Simulation summary

Calculations on initially clean Ru(10-10) after adsorption of 4.4 I atoms per nm² (periodic surface cell, 0.92 nm² in area) with RPBE//r2SCAN+rVV10 (remark: r2SCAN+rVV10 missed its lab check on level shifts; r2SCAN+rVV10's magnetism here may be an artefact) yield a work function of 4.53 eV and a change in work function from the unmodified surface of -0.04 eV.

With HSE06-D3(BJ)//r2SCAN+rVV10, we obtain for the reaction Co(CO)3(NO) → Co(CO)2(NO)* + CO (neutral ligand's displacement) on hydroxylated α-Al2O3(0001), with 15.3 bridging OH per nm² (1.37 nm² cell) (remark: not checked against measurements; its electronic state is in doubt) an adsorption energy before reaction (negative if bound) of -0.56 eV, a reaction energy (from the separated reactants to the separated products) of 0.27 eV, a reaction energy (from the separated reactants to the separated products, at the best site found) of 0.20 eV, a reaction energy (from the separated reactants to the adsorbed products, before desorption) of 0.02 eV and a desorption energy of the gaseous product of 0.25 eV.

With r²SCAN, we obtain for V_Si–As_Si in 4H-SiC (one Si(h) and one Si(k) site, total magnetic moment 3 μB in charge state 0 and 2 μB in charge state -1, metastable configuration for charge -1) (remark: the same atoms are lower as another defect; the spin is unsure; such values missed their lab check) a relaxation energy (charge 0, from the geometry of charge -1) of 0.27 eV, a Huang Rhys factor (charge 0, from the geometry of charge -1) of 4.2, an effective phonon energy (charge 0, along the 0/-1 configuration coordinate) of 53 meV, a relaxation energy (charge -1, from the geometry of charge 0) of 0.25 eV, a Huang Rhys factor (charge -1, from the geometry of charge 0) of 3.9 and an effective phonon energy (charge -1, along the 0/-1 configuration coordinate) of 53 meV.

Calculations on cubic ZnS (F-43m) with a 1.56% Br fraction on the S sublattice (4.0×10²⁰ cm⁻³) (non-SOC calculation, ordered array of neutral impurities, host at its undoped r2SCAN lattice constants) with r²SCAN (remark: the same calculation in HSE06 missed its lab check) yield a calculated change in the band gap (undoped host with as many electrons in jellium) of -0.009 eV, a rise of the absorption edge (undoped host with as many electrons in jellium) of 0.786 eV, an optical effective mass (undoped host with as many electrons in jellium) of 0.359 m_e and a unscreened plasma energy (undoped host with as many electrons in jellium) of 1.24 eV.

With DD-r2SCAN + one-dimensional multiphonon theory with HSE06 coupling, we obtain for Li on Zn's site next to N on O's site in InGaZnO4 (space group P2/m) (with its cations ordered, on the O site with 2 Ga + 2 Zn neighbours at a mean 2.03 Å, net spin 1 μB at charge -1 and 0 μB at charge -2) (remark: the pair isn't bound at some charges; other routes probably dominate; depends on where the coupling is taken; such values missed their lab check badly, and real capture can be far faster) a direct multiphonon capture cross-section at 300 K (hole capture at charge -2) of 4.3e-24 cm².

Calculations on 4H-SiC (space group P6₃mc) with 1.56% of the C atoms replaced by Ti (7.6×10²⁰ cm⁻³) (neutral impurity under periodic boundary conditions, cubic-like (k) site surrounded by 4 Si, site-symmetry group m (C_s), cell held at the undoped r2SCAN lattice, without spin-orbit coupling) with TASK on r2SCAN geometries (remark: not checked against measurements) yield a mean energy of the Ti d level in the conduction band (above the valence band edge) of 3.20 eV, a bottom of the Ti d level in the conduction band (above the valence band edge) of 3.01 eV, a top of the Ti d level in the conduction band (above the valence band edge) of 3.77 eV, a filling of the Ti d level in the conduction band of 0.0 % and a share on Ti of the Ti d level in the conduction band of 49 %.

With ωB97M-V/SMD//B3LYP-D4 with no outer waters, we obtain for [Cu(C2H8N2)3]²⁺(aq) (octahedral, doublet, ligand bound by 6 amine N; ligand, in any protonation state: ethylenediamine) a lowest Wiberg bond order from Cu to the ligand's amine N of 0.07 and a highest Wiberg bond order from Cu to the ligand's amine N of 0.21.

Calculations on the removal of one surface atom as Rh(g) on initially clean Rh(111) after adsorption of 4.0 N atoms per nm² (periodic surface cell, 0.75 nm² in area) with rev-vdW-DF2//r2SCAN+rVV10 (remark: not checked against measurements; an upper bound; its electronic state is in doubt; r2SCAN+rVV10's magnetism here may be an artefact) yield a removal energy (at the easiest site found, with any ligands taken from the surface) of 7.07 eV.

With PBEsol ΔSCF on HSE06 geometries, we obtain for an O atom (bonded to 2 Si at 1.65 to 1.66 Å with an angle of 144°; 5.8 Å from the defect's centre; 0.1 Å into the Si0.75Ge0.25 from the Si0.75Ge0.25/SiO2 interface at the channel's upper face) at interstitial H (charge 0; spin moment 1 μB; 1.4 Å into the amorphous SiO2 from the Si0.75Ge0.25/SiO2 interface at the channel's upper face) in a stack of HfO2/SiO2 dielectric stack on the (001) surface of Si0.75Ge0.25 constrained in plane to the Si lattice constant (remark: atoms' shifts narrowly missed their lab check; one small model of the interface; the alloy is an ordered stand-in; includes this model's interface dipole) an initial-state part of the O 1s shift (relative to the mean line inside the amorphous SiO2 on the channel's upper face without the defect) of 0.06 eV and a final-state (screening) part of the O 1s shift (relative to the mean line inside the amorphous SiO2 on the channel's upper face without the defect) of -1.09 eV.

Calculations on Br trapped at a vacancy in Pd (space group Fm-3m) (Br next to 12 Pd, including the vacancy's formation, Br taken from Br2 gas) with RPBE on rescaled r2SCAN geometries (remark: not checked against measurements; run without spin, though r2SCAN would give the crystal moments) yield a solution energy (without zero-point energy) of 1.44 eV and a solution energy (with zero-point energy from r2SCAN) of 1.44 eV.

Calculations on vacancy-compensated Ga-doped Pca2₁ ZrO2, Ga on 6.25% of cation sites and vacancies on 1.56% of O sites (biaxially strained (-2%) (001) film, single Zr30Ga2O63 SQS, coherent polarization reversal, O-crossing path through Pbcm (cation planes traversed)) with PBEsol (remark: not checked against measurements) yield a switching barrier of 109.2 meV per formula unit, an energy of the reversed state relative to the start, with the dopants left in place of 10.7 meV per formula unit and a spontaneous polarization (half the charge switched along c) of 69.8 μC/cm².

With HSE06 on r2SCAN geometries, we obtain for an O atom (bonded to 3 Ga; 3.84 Å from the defect) at interstitial H (charge -1; as H on metal; nearest metals Ga at 1.5 Å, Ga at 2.5 Å, Ga at 2.8 Å, Ga at 3.0 Å and Ga at 3.2 Å) in glassy Ga2O3 (remark: such values missed their lab check; a learned potential made the glass; usually not the lowest form at this charge; includes a lasting rearrangement of the glass) a quadrupole coupling C_Q of ¹⁷O of 6.12 MHz.

Calculations on an In atom (bonded to 6 O; 3.93 Å from the defect) at interstitial H (charge -1; as H on metal; nearest metals Ga at 1.6 Å, In at 2.3 Å, In at 3.0 Å, Ga at 3.4 Å and In at 3.5 Å) in amorphous In-Ga oxide (In:Ga = 3:1) with r²SCAN (remark: not checked against measurements; a learned potential made the glass; usually not the lowest form at this charge; includes a lasting rearrangement of the glass; without the cell's charged background, about 0.2 eV higher per unit of positive charge; with the core hole its sign may differ) yield an initial-state In 1s binding-energy shift (relative to its element's mean in the defect-free film) of -0.11 eV and an initial-state In 1s binding-energy shift (relative to the same atom without the defect) of -0.03 eV.

With r2SCAN+rVV10, we obtain for the reaction O-Sn(NMe2)3* + H2O2 → O-Sn(NMe2)2(OOH)* + HNMe2 (co-reactant's ligand exchange; following O-H* + Sn(NMe2)4 → O-Sn(NMe2)3* + HNMe2; the grafted Sn is bonded to one O of the surface) on SiO2(101) (α-cristobalite, 4.9 single silanols/nm²) (simulation box cross-sectional area: 1.63 nm2) (remark: this method missed its lab check on barriers) an activation barrier (from the adsorbed state) of 0.09 eV, a transition-state energy (relative to the separated reactants) of -0.89 eV, a reverse barrier (from the adsorbed products) of 0.37 eV and an overall barrier (largest rise from any state to a later one, desorption included) of 0.96 eV.

Calculations on a Ge dangling bond (backed by two O and one Ge) with added NH2 near the interface of GeO2 on Ge(001) (model 2) (1.2 Å from interface 1 on the amorphous GeO2 side) with r²SCAN (remark: one site in one model; shallow levels aren't counted; a lower structure may be missing; its depth differs with its charge) yield a stable charge across the gap of Ge of 0.00 e.

With r2SCAN+rVV10, we obtain for a capacitor stack at 0 V (film: wurtzite Al0.86B0.14N (0001), both electrodes: N-terminated MoN (0001)) (t = 8 cation planes, ordered alloy with the scarcer cation in zigzag chains, MoN (NiAs structure) with in-plane lattice set to the film's, abrupt interfaces, single ferroelectric domain, plane index counted from the interface P is directed away from) (remark: not checked against measurements; the electrode is strained by up to 6.4%; an electrode reconstructed) a mean cation Bader charge in cation plane 7 of 2.37 e and a mean cation Bader charge in cation plane 8 of 2.38 e.

Calculations on the gas-phase abstraction SiH(N(CH3)2)3 + O → Si(N(CH3)2)3 + OH with PW6B95-D3(BJ)//ωB97X-D3(BJ) yield a reaction enthalpy at 298 K of -39.2 kJ/mol.

Calculations on Ni_i diffusion in W (space group Pm-3n, cubic) with r²SCAN (remark: not checked against measurements; activation energies built on it missed their lab check) yield a migration barrier (in all three dimensions) of 0.60 eV.

Calculations on V_Si⁰ in RhSi (space group Pnma, orthorhombic) (chemical potentials bounded by the elemental phases or spontaneous vacancy formation, competing compounds not considered) with PBEsol on r2SCAN geometries (remark: not checked against measurements) yield a formation energy (Rh-rich) of 1.52 eV and a formation energy (Si-rich) of 3.29 eV.

With HISS, we obtain for an O vacancy with added 2 H near the interface of HfO2 on Si(001) (6.5 Å into the amorphous HfO2 from interface 1, the upper (001) face of Si against HfO2) (remark: one site in one model; the same calculation in HSE06 missed its lab check) a transition level above valence band of Si (+2/0) of 1.14 eV.

Calculations on Sb on Ga's site in zinc-blende GaSb (space group F-43m) (net spin 1 μB at charge +1 and 0 μB at charge 0) with HISS (remark: such barriers missed their lab check, and real ones can be far lower) yield a classical capture barrier from the configuration-coordinate curves (electron capture at charge +1) of 0.16 eV, a Marcus capture barrier (electron capture at charge +1) of 0.11 eV, a classical capture barrier from the configuration-coordinate curves (hole capture at charge 0) of 2.12 eV and a Marcus capture barrier (hole capture at charge 0) of 2.17 eV.

Calculations on O_i–Al_La in hexagonal La2O3 (charge +1, spin 1/2, about C1 symmetry, nucleus: O with 4 La at 2.36 to 2.41 Å and 1 O at 2.71 Å, 2.71 Å from the atom with the most spin) with PBEsol on HSE06 geometries yield an isotropic ¹⁷O hyperfine coupling a of -5.38 MHz, an axial ¹⁷O hyperfine coupling b (A∥ = a + 2b) of -8.00 MHz, a quadrupole coupling eQVzz/h of ¹⁷O of -0.60 MHz and a net spin on the atom (in its Voronoi cell) of 0.050 electrons.

With r²SCAN, we obtain for an O atom (bonded to 1 Ga and 3 Zn; 2.86 Å from the defect) at an O vacancy with one H 2.5 Å away (charge -1; as H on metal; the missing O was bonded to 1 Ga and 2 Zn; the metals nearest to the vacant site are Ga at 1.6 Å, Zn at 1.7 Å, Zn at 2.2 Å, Ga at 2.9 Å and Ga at 3.3 Å) in amorphous Ga-Zn oxide (Ga:Zn = 1:1) (remark: such values missed their lab check; a learned potential made the glass; metals trap two of the electrons) a quadrupole coupling C_Q of ¹⁷O of -1.93 MHz and a field-gradient asymmetry η of 0.73.

Calculations on interstitial Ag at the perfect 60° dislocation in Si (space group Fd-3m, cubic) (Burgers vector 1/2⟨110⟩, line along ⟨110⟩, glide plane (111), core structure: glide set, with a 5/7 ring and its core atoms paired along the line, one defect per 15.4 Å of line) with r²SCAN yield a distance from Ag to its nearest atom (at the core, charge +1) of 2.63 Å, a Löwdin charge of Ag (at the core, charge +1) of 0.74 e, a distance of its best site from the core's centre (charge +1) of 0.6 Å and an excess Voronoi volume of its best site in the clean core (charge +1) of 3.5 %.